Simulation summary

With HSE06, we obtain for the Mo$_{i}$ defect in m-hafnia (total magnetic moment 0 μB for q = 0 and 1 μB for q = -1, metastable configuration at q = 0) (remark: a lower electronic state was found; such values missed their lab check) a structural relaxation energy of the q = 0 state from the atomic positions of the q = -1 state of 1.06 eV, a Huang-Rhys parameter for charge state 0, from the relaxed geometry of charge state -1 of 35, an effective phonon energy ħΩ in charge state 0, along the 0/-1 configuration coordinate of 24 meV, a structural relaxation energy of the q = -1 state from the atomic positions of the q = 0 state of 1.20 eV, a Huang-Rhys parameter for charge state -1, from the relaxed geometry of charge state 0 of 48 and an effective phonon energy ħΩ in charge state -1, along the 0/-1 configuration coordinate of 20 meV. Calculations on the P$_{O}$ defect in α-quartz silicon dioxide (P3$_{2}$21, No. 154) (total magnetic moment 1 μB for q = +4 and 0 μB for q = +3, metastable configuration at q = +3) with DD-r2SCAN (remark: it has rearranged away from the named sites; one charge is never the lowest (negative U); a lower electronic state was found; an unsure charge correction; such values missed their lab check) yield a structural relaxation energy of the q = +4 state from the atomic positions of the q = +3 state of 1.26 eV, a Huang-Rhys parameter for charge state +4, from the relaxed geometry of charge state +3 of 28, an effective phonon energy ħΩ in charge state +4, along the +4/+3 configuration coordinate of 37 meV, a structural relaxation energy of the q = +3 state from the atomic positions of the q = +4 state of 1.19 eV, a Huang-Rhys parameter for charge state +3, from the relaxed geometry of charge state +4 of 32 and an effective phonon energy ħΩ in charge state +3, along the +4/+3 configuration coordinate of 29 meV.